Simulation summary

Si(100)-(2×1), with one OH and one H on each dimer, and every OH on the same side of the row, band of the symmetric Si-O stretch of O bonded to two Si (mixed with the symmetric Si-C stretch of CH3 bonded to Si; motion of the slab's own bonds; one mode per cell) at the reacting site after the step O-H* + SiMe3(NMe2) → O-SiMe3* + HNMe2, 1.2 nm² cell by rev-vdW-DF2 (remark: the product may have lower forms) -> average length of the bonds undergoing the stretching vibration 1.667 Å
(0001) surface of β-Si3N4 bearing 6.0 NH2 and 6.0 NH per square nanometer, band of the antisymmetric N-H stretch of hydrogen-bonded NH2 bonded to two Si (one mode per cell) at the reacting site after the step N-MoCl4* + NH3 → N-MoCl3(NH2)* + HCl (earlier: MoCl5 binds at N-H and loses Cl as HCl; one surface proton had also moved), simulation cell of 1.5 nm² by r2SCAN+rVV10 (remark: the product may have lower forms) -> average length of the bonds undergoing the stretching vibration 1.049 Å, bond-parallel Cartesian force constant k∥ between the two bonded atoms 28.4 eV/Å², H···N H-bond distance 1.95 Å
hydroxylated α-Al2O3(0001) slab bearing 15.3 bridging OH per square nanometer of surface, band of the symmetric Si-C stretch of CH3 bonded to Si (mixed with the skeletal bend at Al bonded to six O; one mode per cell) at the reacting site after the step O-H* + SiMe3Cl → O-SiMe3* + HCl, simulation cell of 1.4 nm² by PBEsol (remark: the product may have lower forms) -> average length of the bonds undergoing the stretching vibration 1.887 Å
amorphous SiO2 surface with 4.1 OH groups per nm², band of the symmetric C-H stretch of CH3 bonded to Si (2 modes per cell) at the reacting site after the step O-H* + SiMe3(NMe2) → O-SiMe2(NMe2)* + CH4, simulation cell of 1.5 nm² by rev-vdW-DF2 (remark: one small patch, and a learned potential made the glass; the product may have lower forms) -> average length of the bonds undergoing the stretching vibration 1.102 Å
clean AlN(10-10), band of the N-N stretch of NH bonded to Al and N (mixed with the skeletal bend at Al bonded to four N; one mode per cell) at the reacting site after the step N2H4(g) → N2H3* + H* (at two bonded surface atoms (bare Al and bare N)), simulation cell of 1.2 nm² by PBEsol (remark: the product may have lower forms) -> average length of the bonds undergoing the stretching vibration 1.461 Å
otherwise H-covered Ge(110), band of the Ge-H stretch of GeH bonded to three Ge (2 modes per cell) at the reacting site before the step GeH3* → GeH* + H2(g) (at two bonded surface atoms (Ge-GeH3 and Ge-H)), 1.4 nm² cell by rev-vdW-DF2 -> average length of the bonds undergoing the stretching vibration 1.560 Å
(-111) facet of monoclinic HfO2 hydroxylated to 2.3 terminal and 2.3 bridging OH sites per nm², band of the O-H stretch of OH bonded to Hf (one mode per cell) at the reacting site before the step O-H* + WF6 → O-WF5* + HF, simulation cell of 1.3 nm² by rev-vdW-DF2 -> average length of the bonds undergoing the stretching vibration 0.972 Å
bare Cu(111), band of the antisymmetric C-H stretch of CH2 bonded to C and S (mixed with the antisymmetric C-H stretch of CH3 bonded to C; one mode per cell) at the reacting site after the step EtSH → SEt* + H* (EtSH dissociates at a bond to H), 0.9 nm² cell by r2SCAN+rVV10 (remark: the product may have lower forms) -> average length of the bonds undergoing the stretching vibration 1.093 Å, bond-parallel Cartesian force constant k∥ between the two bonded atoms 30.1 eV/Å², portion of the band attributable to the stated motion 60 %
hydrogen-terminated Si0.5Ge0.5(100) (2×1 reconstruction, one hydrogen atom at each end of every dimer), band of the Si-H stretch of SiH bonded to three Ge (one mode per cell) at the reacting site after the step Si-H* + Hf(NMe2)4 → Si-Hf(NMe2)3* + HNMe2, simulation cell of 1.2 nm² by r2SCAN+rVV10 (remark: one random arrangement of the alloy; the product may have lower forms) -> average length of the bonds undergoing the stretching vibration 1.497 Å, bond-parallel Cartesian force constant k∥ between the two bonded atoms 15.8 eV/Å²
clean Si0.25Ge0.75(001)-2×1, band of the Si-H stretch of SiH bonded to two Ge and Si (one mode per cell) at the reacting site after the step SiH4(g) → SiH3* + H* (at the two atoms of one dimer (bare Si and bare Si)), simulation cell of 2.5 nm² by r2SCAN+rVV10 (remark: the product may have lower forms) -> average length of the bonds undergoing the stretching vibration 1.493 Å, bond-parallel Cartesian force constant k∥ between the two bonded atoms 16.1 eV/Å²
hydroxylated β-Ga2O3(010), with 5.8 terminal OH and 5.8 bridging OH per nm², band of the antisymmetric Ga-O stretch of OH bonded to two Ga (mixed with the skeletal bend at OH bonded to two Ga; Ga-O stretch of OH bonded to Ga; 8 modes per cell), 1.4 nm² cell by rev-vdW-DF2 -> average length of the bonds undergoing the stretching vibration 1.904 Å